DFT results

monoclinic MnPtSe₃S [Pm, #6], uud spin arrangement
functional: HSE06
net magnetic moment: 0.2 μB per atom

trigonal Nb₂W₄C₃N₃ [P3m1, #156]
functional: PBEsol
calculated band gap: 0.0 eV

monoclinic Au₅In [P2/m, #10]
functional: HSE12
density of states within about 0.2 eV of the Fermi level: 0.225 states/eV per atom

BiTl2FeO6 [P1], spins parallel
functional: r²SCAN
largest spin moment on one atom: 3.885 μB

rhombohedral Ba₂CoAu [R3m, #160]
functional: PBEsol+DMFT
largest lasting moment of a d shell in the paramagnet: 1.022 μB
largest instantaneous moment of a d shell: 1.573 μB
mass enhancement of the quasiparticles: 2.430

trigonal Ta₂WS₂Se₄ [P3m1, #156]
functional: HSE06+D3(BJ)
density of states within about 0.2 eV of the Fermi level: 0.342 states/eV per atom

Y3CoInS7 [P63]
functional: SevenNet-0 (machine-learned potential)
shear modulus (Hill average): 21.99 GPa
Young's modulus (Hill average): 58.12 GPa
elastic constant C11: 81.81 GPa
elastic constant C12: 39.70 GPa
elastic constant C13: 37.46 GPa
elastic constant C33: 97.10 GPa

trigonal Nb₃Mn₅Co₃Zn [P3m1, #156], uniaxial strain ∥ [0001]: -0.75%
functional: OFR2
density of states within about 0.4 eV of the Fermi level: 1.072 states/eV per atom
spin polarisation near the Fermi level: -5.88 %
largest spin moment on one atom: 1.363 μB

monoclinic Au₂InBi₂ [P2₁/m, #11], ε_biax = +1.6% in the (100) plane, all other strains zero
functional: PBEsol
mean distance to the nearest neighbour: 2.847 Å
shortest distance from Au to its first shell of neighbours: 2.799 Å
longest distance from Au to its first shell of neighbours: 3.357 Å

tetragonal Ga₂AsBi [I4̄2d, #122], at 1.5 GPa
functional: WC
volume: 26 Å³ per atom

cubic perovskite SrTaO₃ [Pm3̄m, #221]
functional: rMS-RPBEl
formation energy: -2.7 eV per atom

orthorhombic PbMg₂Se₂Te [Immm, #71], +2.25% axial strain along [001] at fixed cross-section
functional: r²SCAN
hole mass (harmonic mean over directions): 0.150 m_e
energy relative to the unstrained cell: 4.119 meV/atom
uniaxial stress, positive in tension: 2.238 GPa

orthorhombic Pt₅Cu₂Al₇ [Cmmm, #65]
functional: BEEF-vdW
density of states within about 0.4 eV of the Fermi level: 0.244 states/eV per atom

Pd3Zn2In [P4/mmm], -1.2% uniaxial strain along [100]
functional: r²SCAN
lattice constant c: 9.902 Å
density: 10.31 g/cm³
mean distance to the nearest neighbour: 2.673 Å
shortest distance from Pd to its first shell of neighbours: 2.637 Å
longest distance from Pd to its first shell of neighbours: 3.075 Å
mean transverse strain: 0.586 %

monoclinic Co₄Ni₃Ag [P2/m, #10]
functional: OFR2
calculated band gap: 0.0 eV

LiScSeTe [R3m]
functional: r²SCAN
formation energy: -1.3 eV per atom